{"formula": "cubic Cu", "sg": "Fm-3m", "case": "substitutional-interstitial Ti-H pair (Ti on the Cu site), 108-site supercell, pair separation 3.15 Å, 3 common host neighbors, H coordinated by 6 Cu", "xc": "r2SCAN", "remark": "not checked against measurements", "binding energy Eb (positive values indicate an attractive interaction) [eV]": -0.105}
{"formula": "isolated W atom on free-standing monolayer 1H-MoS2 containing a tilt grain boundary of misorientation angle 21.8° made of 5- and 7-membered rings with S-S homoelemental bonds", "xc": "RPBE on r2SCAN+rVV10 geometries", "remark": "the same calculation in r2SCAN+rVV10 missed its lab check", "maximum binding energy over all sites, relative to the free atom (positive = bound) [eV]": 8.04, "most favorable site energy, adatom on the perfect sheet as reference [eV]": -6.74}
{"formula": "isolated Ru atom on substrate-free 1H-MoS2 single layer with a same-side S vacancy pair on nearest-neighbour sites of the upper face", "xc": "r2SCAN+rVV10", "remark": "this method missed its lab check", "maximum binding energy over all sites, relative to the free atom (positive = bound) [eV]": 5.11, "transition-state energy relative to the isolated atom, for passage through the sheet [eV]": -2.06, "E_f at the lowest-energy site (μ_Ru = bulk Ru) [eV]": 1.56, "energy of the penetration transition state referenced to bulk Ru [eV]": 4.61, "most favorable site energy, adatom on the perfect sheet as reference [eV]": -2.26, "energy at the through-sheet saddle point with respect to an adatom on the defect-free sheet [eV]": 0.79}
{"formula": "one Al atom on free-standing pristine monolayer 1H-MoS2, at 6% biaxial tension", "xc": "r2SCAN+rVV10", "remark": "this method missed its lab check", "maximum binding energy over all sites, relative to the free atom (positive = bound) [eV]": 2.47, "transition-state energy relative to the isolated atom, for passage through the sheet [eV]": -1.15, "E_f at the lowest-energy site (μ_Al = bulk Al) [eV]": 1.27, "energy of the penetration transition state referenced to bulk Al [eV]": 2.58}
{"formula": "tetragonal Cu-Al compound CuAl2", "sg": "I4/mcm", "case": "pair of carbon and nitrogen interstitials, structure: θ phase, supercell: 96 sites, pair distance: 2.78 Å, shared host neighbors: 2, Al neighbors: 4 for C, 4 for N", "xc": "PBEsol on rescaled r2SCAN geometries", "remark": "not checked against measurements", "binding energy Eb (positive values indicate an attractive interaction) [eV]": -0.554}
{"formula": "single Cu atom on suspended single-layer 1T-TiS2 with one V_S in the top face", "xc": "HSE06+rVV10 on r2SCAN+rVV10 geometries", "remark": "the same calculation in r2SCAN+rVV10 missed its lab check", "maximum binding energy over all sites, relative to the free atom (positive = bound) [eV]": 2.87, "transition-state energy relative to the isolated atom, for passage through the sheet [eV]": -1.53, "most favorable site energy, adatom on the perfect sheet as reference [eV]": -0.04, "energy at the through-sheet saddle point with respect to an adatom on the defect-free sheet [eV]": 1.31}
{"formula": "single In atom on freestanding single-vacancy (SV) graphene, one C atom removed", "xc": "r2SCAN+rVV10", "remark": "this method missed its lab check", "maximum binding energy over all sites, relative to the free atom (positive = bound) [eV]": 2.61, "transition-state energy relative to the isolated atom, for passage through the sheet [eV]": 1.39, "E_f at the lowest-energy site (μ_In = bulk In) [eV]": 0.03, "energy of the penetration transition state referenced to bulk In [eV]": 4.03, "most favorable site energy, adatom on the perfect sheet as reference [eV]": -1.67, "energy at the through-sheet saddle point with respect to an adatom on the defect-free sheet [eV]": 2.33}
{"formula": "single Co adatom on a free-standing pristine 1H-WSe2 monolayer", "xc": "RPBE on r2SCAN+rVV10 geometries", "remark": "the same calculation in r2SCAN+rVV10 missed its lab check", "maximum binding energy over all sites, relative to the free atom (positive = bound) [eV]": 1.30, "transition-state energy relative to the isolated atom, for passage through the sheet [eV]": -0.36}